MACE-MPA-0 (machine-learned potential) gives hexagonal Fe₃Si in P6₃/mmc a formation energy per atom of -0.25 eV/atom. Experimentally, Fe3Si (Fm-3m) has a formation enthalpy of -93.8 kJ/mol (298 K).
PET-OMat-S (machine-learned potential) predicts that VTaTiC3 in P3m1 has a formation energy per atom of -0.68 eV/atom.